When the surface reaction RuH2(PF3)2_ads → RuH2(PF3)_ads + PF3_ads over Ru(0001) is calculated with rev-vdW-DF2 (remark: an earlier saddle may be higher), the Ru-P distance in the transition state (breaking bond) is 3.30 Å, the magnitude of the transition state's imaginary frequency (rigid slab) is 26 cm-1, the net Bader charge on the adsorbate in the transition state is -0.36 e and the zero-point correction to the forward barrier is -0.03 eV.